Mn3B4 [Immm], +2% isotropic strain within the (010) plane by DFT (PBEsol) => net moment 0.72 μB per atom
FeCo4Ni [P6/mmm], with the lattice vectors of FeCo4Pt by DFT (PBEsol) => net moment 1.66 μB per atom
Mn2SSe2 [R-3m] by DFT-LDA => net moment 1.42 μB per atom
Fe2CoMn3 [P2/m], ε_biax = -1.5% in the (010) plane, all other strains zero by HSE06 hybrid DFT => net moment 0.00 μB per atom